Computed values

Q: What does LDA give for Au substituting for Co in CaF2-type CoSi₂ (substitution level 1/8) (remark: doubtful: it includes the strain energy of another functional's geometry)?
A: The substitutional energy is 2.11 eV.

Q: What does SevenNet-0 (machine-learned potential) give for Se substituting for N (site 2 of 4) in GaIn₅N₆ (Pmm2) (substitution level 1/12)?
A: The substitutional energy is 0.27 eV.

Q: What does revPBE give for As substituting for Ge (site 3 of 3) in GeSi3 (P3) (1 in 9)?
A: The substitutional energy is 0.42 eV.

Task: estimate the RPBE result for Li substituting for Zn (site 2 of 3) in CdZn3O4 (P3m1) (1 in 12) (remark: doubtful: it includes the strain energy of another functional's geometry).
Answer: substitutional energy 0.62 eV

Q: What does PET-OMat-S (machine-learned potential) give for As substituting for Sn in ordered Sn₀.₁₂₅Si₀.₈₇₅ (P3m1) (substitution level 1/4)?
A: The substitutional energy is -0.36 eV.

Task: estimate the PBE result for In substituting for Sn in Ba2TaSnO6 (P4/mmm) (1 in 4).
Answer: substitutional energy -0.94 eV

Q: What does MACE-MPA-0 (machine-learned potential) give for Ga substituting for Co in CoNi2Al3 (P-3m1) (1 in 6)?
A: The substitutional energy is 1.61 eV.

Q: What does PET-MAD-S 1.6 (machine-learned potential) give for P substituting for C (next to 4 Si) in WSiC2 (P3m1) (1 in 16)?
A: The substitutional energy is 0.88 eV.

Task: estimate the PBEsol result for S substituting for Te in wurtzite MgTe (P6₃mc) (substitution level 1/18).
Answer: substitutional energy -0.95 eV

Task: estimate the PBEsol result for Al substituting for Cd (site 1 of 5) in Cd₅HgS₆ (Pm) (substitution level 1/10).
Answer: substitutional energy -0.38 eV

Task: estimate the PBE+D3(BJ) result for Bi substituting for Mo in ordered W₀.₅Mo₀.₅Se₂ (P-1) (substitution level 1/4).
Answer: substitutional energy 5.25 eV

Q: What does PBE give for Ge substituting for P (site 1 of 4) in ordered In₀.₈Ga₀.₂P₀.₈As₀.₂ (Cm) (substitution level 1/12) (remark: doubtful)?
A: The substitutional energy is 1.33 eV.

Q: What does MACE-MPA-0 (machine-learned potential) give for N substituting for B in AlBMo MAB phase (Cmcm) (substitution level 1/10)?
A: The substitutional energy is 2.57 eV.

Task: estimate the WC result for a Hg substitutional in α-Ga (substitution level 1/32) (remark: doubtful: it includes the strain energy of another functional's geometry).
Answer: substitutional energy -0.12 eV

Q: What does PBEsol give for Hf substituting for Nb in NbNiSi (F-43m) (substitution level 1/8) (remark: doubtful: it includes the strain energy of another functional's geometry)?
A: The substitutional energy is -1.42 eV.

Q: What does PET-MAD-S 1.6+D3(BJ) (machine-learned potential) give for Sn substituting for In (site 2 of 4) in ordered InTe₀.₂₅Se₀.₅S₀.₂₅ (P3m1) (substitution level 1/16)?
A: The substitutional energy is 0.97 eV.

Task: estimate the r2SCAN result for Sn substituting for Bi in Al₅BiSb₄ (I-4m2) (substitution level 1/5) (remark: doubtful: it includes the strain energy of another functional's geometry).
Answer: substitutional energy 0.78 eV

Q: What does PBEsol give for Mn substituting for Ti (site 2 of 2) in CHfN₂Ti₂ (Imm2) (substitution level 1/10)?
A: The substitutional energy is 3.48 eV.

Task: estimate the r2SCAN result for Se substituting for S (site 2 of 5) in ordered Mg₀.₂Cd₀.₄Zn₀.₄S (R3m) (substitution level 1/20).
Answer: substitutional energy 0.48 eV

Q: What does PET-MAD-S 1.6 (machine-learned potential) give for Br substituting for Se (site 5 of 8) in Mo₂Se₈TaW (P3m1) (substitution level 1/24) (remark: doubtful: it includes the strain energy of another functional's geometry)?
A: The substitutional energy is -0.29 eV.

Task: estimate the r2SCAN+D4 result for Ba substituting for La in KLaS₄Si (P2₁/m) (substitution level 1/4) (remark: doubtful: it includes the strain energy of another functional's geometry).
Answer: substitutional energy 2.41 eV

Q: What does LDA give for Cl substituting for Se (site 2 of 2) in Pt₃S₆Se₂Sn (P3m1) (substitution level 1/6) (remark: doubtful: it includes the strain energy of another functional's geometry)?
A: The substitutional energy is 0.02 eV.

Q: What does RPBE give for O substituting for N in willemite-II Si3N4 (I-43d) (1 in 16) (remark: doubtful: it includes the strain energy of another functional's geometry)?
A: The substitutional energy is 1.15 eV.

Task: estimate the PBE result for Y substituting for La (site 2 of 2) in Al₁₁La₃ (C2/m) (substitution level 1/6) (remark: doubtful: it includes the strain energy of another functional's geometry).
Answer: substitutional energy 0.18 eV

Task: estimate the MACE-MPA-0 (machine-learned potential) result for Al substituting for Zn in ordered Mg₀.₅Zn₀.₅O (R-3m) (substitution level 1/7).
Answer: substitutional energy -1.86 eV

Q: What does r2SCAN+rVV10 give for In substituting for Ge in GeSb2Te4 (R3m) (1 in 4) (remark: doubtful: it includes the strain energy of another functional's geometry)?
A: The substitutional energy is -0.60 eV.

Q: What does PBE give for Sn substituting for Si (site 4 of 4) in Hf₂MoSi₄Ti (Pm) (substitution level 1/16)?
A: The substitutional energy is 2.18 eV.

Q: What does MACE-MPA-0+D3(BJ) (machine-learned potential) give for Pb substituting for Ga (next to 1 Ga and 3 S) in ordered In₀.₅Ga₀.₅S₀.₅Se₀.₅ (P3m1) (substitution level 1/8)?
A: The substitutional energy is 1.14 eV.

Task: estimate the SCAN result for Cu substituting for Zn in GeMgO₄Zn (Imma) (substitution level 1/4) (remark: doubtful: it includes the strain energy of another functional's geometry).
Answer: substitutional energy 2.04 eV

Q: What does PBEsol give for Na substituting for Li (3-fold site) in ordered LiCd₀.₅Zn₀.₅F₃ (R3) (substitution level 1/8)?
A: The substitutional energy is 0.64 eV.

Task: estimate the MACE-MPA-0 (machine-learned potential) result for Ga substituting for Al in Al₂Y (Fd-3m) (substitution level 1/16).
Answer: substitutional energy -0.10 eV

Q: What does PBE give for Au substituting for Pt in NiAs-type PtSb (P6₃/mmc) (substitution level 1/16)?
A: The substitutional energy is 0.79 eV.